DFT-r2SCAN run on HfCuAl2 [P4/mmm] finished: net magnetization = 0.00 μ_B/atom
DFT-r2SCAN run on K2NaCuF6 elpasolite finished: net magnetization = 0.00 μ_B/atom
r²SCAN+rVV10 run on NaNbOF4 [C2] finished: net magnetization = 0.00 μ_B/atom
r²SCAN+rVV10 run on Rb4InP2I [R-3m] finished: net magnetization = 0.00 μ_B/atom
DFT-r2SCAN run on BaPbSi2O6 [Cmcm] finished: net magnetization = 0.00 μ_B/atom
DFT-r2SCAN run on Pd4PbAs3 [Imm2] finished: net magnetization = 0.00 μ_B/atom
r²SCAN+rVV10 run on Cs2Ag3BH4 [R3m] finished: net magnetization = 0.00 μ_B/atom
DFT-r2SCAN run on ScRh3H4 [P-43m] finished: net magnetization = 0.00 μ_B/atom
DFT-r2SCAN run on Sr2YSbO6 [Fm-3m] finished: net magnetization = 0.00 μ_B/atom
r²SCAN+rVV10 run on BaTl2Bi2S2 [R-3m] finished: net magnetization = 0.00 μ_B/atom
DFT-PBEsol run on ScPd5H3 [Amm2] finished: net magnetization = 0.00 μ_B/atom
DFT (LDA) run on Nb3AsTeI5 [Pm] finished: net magnetization = 0.00 μ_B/atom
r²SCAN+rVV10 run on Tl2SrSe2 [R-3m] finished: net magnetization = 0.00 μ_B/atom
DFT-r2SCAN run on ZrBeGe [P63/mmc] finished: net magnetization = 0.00 μ_B/atom
r²SCAN+rVV10 run on LiGeClF2 [P21/m] finished: net magnetization = 0.00 μ_B/atom
DFT-r2SCAN run on SrMg3P [Pm-3m] finished: net magnetization = 0.00 μ_B/atom
DFT-r2SCAN run on LaCdSb2 [P4/nmm] finished: net magnetization = 0.00 μ_B/atom
DFT-r2SCAN run on YZnAl [P63mc] finished: net magnetization = 0.00 μ_B/atom
HSE06+D3 run on KCuZrTe3 [Cmcm] finished: net magnetization = 0.00 μ_B/atom
r²SCAN+rVV10 run on Ag2Cd5In4Se12 [I-4] finished: net magnetization = 0.00 μ_B/atom
DFT-r2SCAN run on CaNiAl2 [Cmcm] finished: net magnetization = 0.00 μ_B/atom
DFT-r2SCAN run on ScNi [Cmcm] finished: net magnetization = 0.00 μ_B/atom
HSE06+D3 run on InOCl [Pmmn] finished: net magnetization = 0.00 μ_B/atom
DFT-r2SCAN run on NaYCu2As2 [P-3m1] finished: net magnetization = 0.00 μ_B/atom
DFT-r2SCAN run on RuPdBe2 [Fm-3m] finished: net magnetization = 0.00 μ_B/atom
r²SCAN+rVV10 run on BiI3 [C2/m] finished: net magnetization = 0.00 μ_B/atom
DFT-r2SCAN run on Na12Sn2Te3 [P-3m1] finished: net magnetization = 0.00 μ_B/atom
r²SCAN+rVV10 run on Ga2ZrSe4 [R3m] finished: net magnetization = 0.00 μ_B/atom
r²SCAN+rVV10 run on SrZnVO4(OH) [P212121] finished: net magnetization = 0.00 μ_B/atom
r²SCAN+rVV10 run on Ag2PdBr6 [R-3] finished: net magnetization = 0.00 μ_B/atom
DFT-HSE06 run on BaPtHI [R3m] finished: net magnetization = 0.00 μ_B/atom
DFT-r2SCAN run on Na2LuZn3Ge3 [P3m1] finished: net magnetization = 0.00 μ_B/atom